First-principles data

Within r2SCAN meta-GGA, Sr₂P₂O₂S₃ [C2/m] is found to have a mean distance from the P site to its first shell of neighbours of 1.570 Å.